{"compound": "sodium chromium disulfide", "space_group": "P-3m1", "system": "(11-20) surface plane, slab thickness = 3.5 Å", "method": "MACE-MPA-0 (machine-learned potential)", "surface energy σ [J/m2]": 0.46}
{"compound": "ZrSiC2", "space_group": "R3m", "system": "(11-20) surface plane, slab thickness = 5.0 Å", "method": "PET-OMAD-S (machine-learned potential)", "surface energy σ [J/m2]": 1.58}
{"compound": "B1 germanium carbide", "system": "(001) surface plane, slab thickness = 6.5 Å", "method": "DFT-PBEsol", "surface energy σ [J/m2]": 0.96}
{"compound": "WGeSi", "space_group": "Cmmm", "system": "(010) surface plane, slab thickness = 4.0 Å", "method": "DFT-PBE", "surface energy σ [J/m2]": 1.79}
{"compound": "TaVN", "space_group": "P4/nmm", "system": "(100) surface plane, slab thickness = 6.1 Å", "method": "PET-OMat-S (machine-learned potential)", "surface energy σ [J/m2]": 2.72}
{"compound": "ReRu", "space_group": "R-3m", "system": "(10-10) surface plane, slab thickness = 4.7 Å", "method": "DFT-PBEsol", "surface energy σ [J/m2]": 3.25}
{"compound": "GaAlO3", "space_group": "R3c", "system": "(11-20) surface, 9.8 Å film", "method": "PET-OMAD-S (machine-learned potential)", "surface energy σ [J/m2]": 1.74}
{"compound": "Ba2PCl", "space_group": "R-3m", "system": "(11-20) surface plane, slab thickness = 4.6 Å", "method": "DFT-PBEsol", "remark": "doubtful: it includes the strain energy of another functional's geometry", "surface energy σ [J/m2]": 0.52}
{"compound": "TiAl2", "space_group": "Cmmm", "system": "(010) surface plane, slab thickness = 18.1 Å", "method": "EAM (force field)", "surface energy σ [J/m2]": 1.09}
{"compound": "C49-titanium disilicide", "system": "(001) surface plane, slab thickness = 7.1 Å", "method": "DFT (LDA)", "surface energy σ [J/m2]": 1.98}
{"compound": "Ta3Cu", "space_group": "Pm-3m", "system": "(111) surface plane, slab thickness = 7.0 Å", "method": "DFT-PBEsol", "surface energy σ [J/m2]": 2.52}
{"compound": "Ca2N", "space_group": "R-3m", "system": "(11-20) surface, 9.0 Å film", "method": "MACE-MPA-0 (machine-learned potential)", "surface energy σ [J/m2]": 0.82}
{"compound": "LaAu2Si2", "space_group": "I4/mmm", "system": "(100) surface plane, slab thickness = 8.8 Å", "method": "PW91", "remark": "doubtful: it includes the strain energy of another functional's geometry", "surface energy σ [J/m2]": 1.06}
{"compound": "TiCd", "space_group": "P4/nmm", "system": "(100) surface plane, slab thickness = 5.7 Å", "method": "DFT-PBEsol", "surface energy σ [J/m2]": 1.43}
{"compound": "zinc-blende gallium(III) phosphide", "space_group": "F-43m", "system": "(110) surface plane, slab thickness = 9.6 Å", "observed": "surface energy = 1.9 J/m² (zinc-blende, (110) face)", "method": "MACE-MPA-0 (machine-learned potential)", "surface energy σ [J/m2]": 0.75}
{"compound": "CdZnO2", "space_group": "R3m", "system": "(11-20) surface plane, slab thickness = 6.9 Å", "method": "DFT (LDA)", "remark": "doubtful: it includes the strain energy of another functional's geometry", "surface energy σ [J/m2]": 0.87}